Calculated properties

Crystal & Symmetry & System & Functional & Offset of the empty surface band minimum below the bulk CBM [eV] & Azimuthally averaged tensile surface stress [N/m] \\
\hline
Ba3BiN & P63/mmc & (11-20) surface, ending in Ba over BaBiN & r2SCAN+rVV10 & 0.81 & -0.1 \\
BeGeP$_{2}$ & I$\bar{4}$2d & (110) surface plane, terminated by P over BeGe & DFT (r2SCAN) & 0.44 & 0.6 \\
MnSn2NbO8 & Cmmm & (010) surface, ending in 2 O over MnSn2NbO4 & r2SCAN+U & 0.30 & 2.3 \\
KNaGdNbO5 & P4/nmm & (001) surface, ending in half a plane of K over O & DFT (r2SCAN) & 0.54 & 0.0 \\